RbAgZn (P4/nmm, #129)
functional: DFT (PBE)
D<sub>calc</sub>: 4.40 g/cm3
energy relative to competing phases: 70 meV atom⁻¹
cohesive energy: 1.43 eV per atom
total DOS at the Fermi energy: 0.45 per eV per atom

Tl<sub>3</sub>AgI<sub>4</sub> (I-43m, #217)
functional: r2SCAN+rVV10
D<sub>calc</sub>: 7.19 g/cm3
energy relative to competing phases: 18 meV atom⁻¹
cohesive energy: 2.61 eV per atom

Sb<sub>2</sub>IBrF<sub>4</sub> (Pm, #6)
functional: r2SCAN+rVV10
D<sub>calc</sub>: 4.60 g/cm3
energy relative to competing phases: 48 meV atom⁻¹
cohesive energy: 3.31 eV per atom

AgCd<sub>2</sub>TaF<sub>6</sub> (P-31m, #162)
functional: r2SCAN+rVV10
D<sub>calc</sub>: 6.77 g/cm3
energy relative to competing phases: 88 meV atom⁻¹
cohesive energy: 4.34 eV per atom
total DOS at the Fermi energy: 0.08 per eV per atom

BaHgO<sub>2</sub> (R-3m, #166)
functional: r2SCAN+rVV10
D<sub>calc</sub>: 6.57 g/cm3
energy relative to competing phases: -127 meV atom⁻¹
cohesive energy: 3.96 eV per atom

Sr<sub>2</sub>YSbO<sub>6</sub> (R-3, #148)
functional: r2SCAN meta-GGA
D<sub>calc</sub>: 5.68 g/cm3
energy relative to competing phases: 7 meV atom⁻¹
cohesive energy: 5.67 eV per atom

LaPt<sub>6</sub>B<sub>2</sub> (P6/mmm, #191)
functional: r2SCAN meta-GGA
D<sub>calc</sub>: 14.54 g/cm3
energy relative to competing phases: -74 meV atom⁻¹
cohesive energy: 6.36 eV per atom
total DOS at the Fermi energy: 0.30 per eV per atom

NaNbO<sub>2</sub>(OH)<sub>2</sub> (Fdd2, #43)
functional: DFT (PBEsol)
D<sub>calc</sub>: 3.93 g/cm3

ordered Sr<sub>0.5</sub>Ca<sub>0.5</sub>NiP (P6<sub>3</sub>/mmc, #194)
functional: r2SCAN meta-GGA
D<sub>calc</sub>: 4.53 g/cm3
energy relative to competing phases: 30 meV atom⁻¹
cohesive energy: 4.31 eV per atom
total DOS at the Fermi energy: 0.52 per eV per atom

HgBeAl<sub>2</sub>Te<sub>5</sub> (P1, #1)
functional: r2SCAN meta-GGA
D<sub>calc</sub>: 5.46 g/cm3
energy relative to competing phases: 28 meV atom⁻¹
cohesive energy: 2.98 eV per atom

NaZnN (P4<sub>2</sub>/mmc, #131)
functional: r2SCAN meta-GGA
D<sub>calc</sub>: 3.80 g/cm3
energy relative to competing phases: 61 meV atom⁻¹
total DOS at the Fermi energy: 0.02 per eV per atom

Sr2Y3As3 (I4/mmm)
functional: r2SCAN+rVV10
D<sub>calc</sub>: 4.35 g/cm3
cohesive energy: 4.58 eV per atom

CsLuO<sub>2</sub> (C2/c, #15)
functional: r2SCAN meta-GGA
D<sub>calc</sub>: 5.54 g/cm3
cohesive energy: 5.30 eV per atom
experiment: CsLuO2 (phase not stated): density 7.8 g/cm³

SrPt<sub>5</sub> (P6/mmm, #191)
functional: r2SCAN meta-GGA
D<sub>calc</sub>: 15.75 g/cm3
energy relative to competing phases: -47 meV atom⁻¹
cohesive energy: 5.63 eV per atom
total DOS at the Fermi energy: 0.50 per eV per atom
experiment: density 16.14 g/cm³ (Cu5Ca type)

AuZn<sub>4</sub>Ga<sub>4</sub> (I4/mmm, #139)
functional: r2SCAN meta-GGA
D<sub>calc</sub>: 8.48 g/cm3
energy relative to competing phases: 130 meV atom⁻¹
cohesive energy: 2.25 eV per atom
total DOS at the Fermi energy: 0.29 per eV per atom

Rb2ZrO3 (Cmc21)
functional: r2SCAN meta-GGA
D<sub>calc</sub>: 3.68 g/cm3
energy relative to competing phases: 82 meV atom⁻¹
cohesive energy: 5.20 eV per atom

Pd<sub>2</sub>Cu<sub>2</sub>Zn<sub>3</sub>Sn (Fmmm, #69)
functional: DFT (PBEsol)
D<sub>calc</sub>: 9.59 g/cm3
total DOS at the Fermi energy: 0.28 per eV per atom

La<sub>2</sub>FeAlO<sub>6</sub> (R-3, #148)
functional: r2SCAN+U
D<sub>calc</sub>: 6.55 g/cm3
energy relative to competing phases: 21 meV atom⁻¹

Bi<sub>2</sub>CdSe<sub>3</sub>Cl<sub>2</sub> (C2/m, #12)
functional: r2SCAN meta-GGA
D<sub>calc</sub>: 6.38 g/cm3
cohesive energy: 2.68 eV per atom

LuIrC (P4<sub>2</sub>/mmc, #131)
functional: r2SCAN+rVV10
D<sub>calc</sub>: 13.71 g/cm3
energy relative to competing phases: 77 meV atom⁻¹
cohesive energy: 7.23 eV per atom
total DOS at the Fermi energy: 0.28 per eV per atom

Li<sub>3</sub>CdO (R3m, #160)
functional: r2SCAN meta-GGA
D<sub>calc</sub>: 3.64 g/cm3
energy relative to competing phases: 190 meV atom⁻¹
cohesive energy: 2.83 eV per atom
total DOS at the Fermi energy: 0.17 per eV per atom

ZnICl (I2<sub>1</sub>2<sub>1</sub>2<sub>1</sub>, #24)
functional: r2SCAN meta-GGA
D<sub>calc</sub>: 3.76 g/cm3
energy relative to competing phases: 11 meV atom⁻¹
cohesive energy: 2.38 eV per atom

rock-salt AgCl
functional: r2SCAN meta-GGA
D<sub>calc</sub>: 5.58 g/cm3
energy relative to competing phases: -65 meV atom⁻¹
cohesive energy: 2.73 eV per atom
experiment: density 5.56 g/cm³ (cerargyrite, given as specific gravity), cohesive energy 533.3 kJ/mol, or 2.7636 eV per atom (enthalpy of atomisation at 298 K)

NaAl(SO<sub>4</sub>)<sub>2</sub> (P1, #1), ISPIN = 1
functional: r2SCAN meta-GGA
D<sub>calc</sub>: 2.85 g/cm3
cohesive energy: 4.77 eV per atom
experiment: NaAl(SO4)2 (phase not stated): density 2.85 g/cm³

LiMgAgHg (F-43m, #216)
functional: r2SCAN meta-GGA
D<sub>calc</sub>: 7.87 g/cm3
energy relative to competing phases: 37 meV atom⁻¹
cohesive energy: 1.91 eV per atom
total DOS at the Fermi energy: 0.28 per eV per atom

Hf2Ir2BiAs (P-4m2)
functional: r2SCAN+rVV10
D<sub>calc</sub>: 14.00 g/cm3
energy relative to competing phases: 46 meV atom⁻¹
cohesive energy: 6.50 eV per atom

Ti<sub>2</sub>Rh (I4/mmm, #139)
functional: r2SCAN meta-GGA
D<sub>calc</sub>: 7.23 g/cm3
cohesive energy: 5.60 eV per atom
total DOS at the Fermi energy: 0.40 per eV per atom
experiment: Ti2Rh (phase not stated): density 6.76 g/cm³

LuO(OH) (P2<sub>1</sub>/m, #11)
functional: r2SCAN meta-GGA
D<sub>calc</sub>: 8.35 g/cm3
energy relative to competing phases: -19 meV atom⁻¹
cohesive energy: 5.93 eV per atom

PdSn<sub>4</sub> (Ccce, #68)
functional: r2SCAN meta-GGA
D<sub>calc</sub>: 8.00 g/cm3
energy relative to competing phases: 55 meV atom⁻¹
cohesive energy: 3.58 eV per atom
total DOS at the Fermi energy: 0.32 per eV per atom

Sc<sub>2</sub>NF (R-3m, #166)
functional: r2SCAN meta-GGA
D<sub>calc</sub>: 4.14 g/cm3
energy relative to competing phases: 219 meV atom⁻¹
cohesive energy: 5.73 eV per atom
total DOS at the Fermi energy: 0.21 per eV per atom

Ir<sub>3</sub>Se<sub>8</sub> (R-3, #148)
functional: r2SCAN meta-GGA
D<sub>calc</sub>: 9.22 g/cm3
energy relative to competing phases: -14 meV atom⁻¹
cohesive energy: 4.14 eV per atom
total DOS at the Fermi energy: 0.38 per eV per atom

Rb<sub>2</sub>LiAlF<sub>6</sub> (R-3m, #166)
functional: r2SCAN meta-GGA
D<sub>calc</sub>: 3.87 g/cm3
energy relative to competing phases: 13 meV atom⁻¹
cohesive energy: 4.65 eV per atom